Au2F6O2 [P-1, #2] | r2SCAN | largest atomic moment: 0.56 μB | magnetisation: 0.00 T
SbSc2Te3 [C2/m, #12] | r²SCAN+rVV10 (remark: the magnetic order is undecided) | largest atomic moment: 0.15 μB | magnetisation: 0.00 T | size of the spin polarisation at Fermi level: 0.00 % | lead of parallel spins over the best other order: -3 meV per magnetic atom